{"compound": "Na₃Ce₂NpS₆", "space_group": "C2/m", "method": "r2SCAN", "mean Bader charge on sodium atoms [e]": 0.87, "mean Bader charge on cerium atoms [e]": 1.86, "mean Bader charge on neptunium atoms [e]": 1.90, "mean Bader charge on sulfur atoms [e]": -1.37}